DFT results

Crystal  Case  Method  Remark  E_slab+ads − E_slab − E_ads,free [eV]
ZrCp(NMe2)3 adsorbed on hydroxylated wurtzite ZnO(10-10), with 3.0 terminal OH, 3.0 bridging OH and 3.0 H2O per nm²  intact molecule, surface coverage 0.75 nm^-2  r2SCAN+rVV10  not checked against measurements; at best metastable, as a reacted form is lower in r2SCAN+rVV10  -1.13